Simulation summary

O24Ti15V in P1
functional: r2SCAN+U
bulk modulus B0: 194 GPa

Ni6Si4Y in P-6m2, (20-21) face
functional: RPBE
adsorption energy of intact N2 (RPBE): -0.20 eV

Fe11O12 in P-1
functional: r2SCAN+U+rVV10
atomic volume: 10.2 Å3/atom

CaFe2I8 in P-3m1
functional: HSE06 hybrid DFT
calculated bandgap energy: 2.21 eV

ErFeIr in Imma, (110) surface
functional: r2SCAN meta-GGA
work function: 3.65 eV

Cu2GeS2Te in Cc
functional: HSE06 hybrid DFT
calculated direct band gap: 0.47 eV
bandgap calculated with spin–orbit coupling (SOC): 0.44 eV

Bi2MgO6 in P42/mnm, ion: O, by: vacancy, directions: 1
functional: r2SCAN (on a learned potential's structures, which DFT didn't relax again where its forces were small, with any size correction from that potential's own relaxations)
O vacancy migration barrier along the lowest-energy path: 0.82 eV

Be2Se3Zn in Cc
functional: G0W0 with the Wannier-Mott model (from r2SCAN)
remark: with the binding by the Wannier-Mott model
energy of the lowest-lying direct excitonic state at the G₀W₀+BSE level: 4.30 eV

B4CaS7 in Pmn2_1
functional: r2SCAN meta-GGA
ρ: 2.69 g/cc
E_hull (compound itself excluded from the hull): 43 meV/atom
cohesive energy Ec: 4.74 eV per atom

Nb8Rh23Zn in P4/mmm
functional: r2SCAN meta-GGA
magnetic moment per atom: 0.00 μ_B/atom

CdCsTbTe3 in Cmcm
functional: r2SCAN+rVV10
ΔHf: -1.31 eV per atom

B16IrW15 in C2, neutral V(B)
functional: r2SCAN with the RPA's correction
vacancy formation energy for the most electronegative species with RPA correction: -0.06 eV

CsIn9Ni2 in P6/mmm
functional: r2SCAN+rVV10
atomic volume: 24.1 Å3/atom

AgSn8W7O32 in P1
functional: r2SCAN meta-GGA
remark: the magnetic order is undecided
maximum local magnetic moment: 0.12 μ_B
saturation magnetisation μ_0M_s: 0.02 T

B4O14Sr5Te in P4/mnc
functional: DD-r2SCANH with spin-orbit coupling
calculated bandgap energy: 6.52 eV

N5Ta4 in I4/m
functional: r2SCAN+rVV10
ΔHf: -1.34 eV per atom

ZrGa2-type Al2Ti
functional: r2SCAN+rVV10
crystal elongation from the Wulff construction: 1.06
Wulff shape flatness: 1.05
Wulff-averaged surface energy: 1.865 J/m2
formation energy E_f of 5 nm NPs: -0.229 eV per atom
Wulff shape sphericity Ψ: 0.92

Cd4TeSeS2 in I-4
functional: r2SCAN+rVV10
magnetic moment per atom: 0.00 μ_B/atom

Bi2OS2 in P4/nmm
functional: HSE06+D3
ΔHf: -0.71 eV per atom

Br3CaIn in Cmcm
functional: r2SCAN+rVV10
ρ: 4.13 g/cc
E_hull (compound itself excluded from the hull): -3 meV/atom
cohesive energy Ec: 3.53 eV per atom

ScHf5N4 in C2/m, (100) surface
functional: DFT-LDA
work function: 3.66 eV

Ba4Nb14O23 in Cmmm
functional: r2SCAN meta-GGA
remark: −1.04 eV on another face
E_ads(H) from r2SCAN: -0.76 eV

Ba5Ga6O14 in Cmc21
functional: r2SCANh
ΔHf: -2.52 eV per atom

Sc2SnTe4 in C2/m
functional: HSE06 hybrid DFT
calculated bandgap energy: 0.36 eV